Simulation summary

Q: What does ωB97M-V//ωB97X-D3(BJ) give for gaseous InF3(CO) (name: carbonyltrifluoroindium) (remark: not checked against measurements)?
A: The vertical ionization energy is 13.47 eV, the adiabatic ionization energy (the cation is rearranged) is 11.70 eV and the vertical electron affinity is 0.51 eV.

Task: estimate the r2SCAN with half a core hole result for an O atom (of a hydroxyl; neighbours In at 2.19 Å (which has 6 O), In at 2.20 Å (5 O), In at 2.29 Å (5 O); H at 0.997 Å; 1.0 Å from the defect) at interstitial H (charge +1; as a hydroxyl; nearest metals In at 2.5 Å, In at 2.7 Å, In at 2.7 Å, Zn at 2.7 Å and Ga at 2.7 Å) in amorphous InGaZnO₄ cooled from the melt at 3 K/ps (remark: such values missed their lab check; a learned potential made the glass).
Answer: shift of the onset of the O K-edge absorption (relative to the same atom without the defect) 2.23 eV and shift of the centroid of the O K-edge absorption (relative to the same atom without the defect) 1.36 eV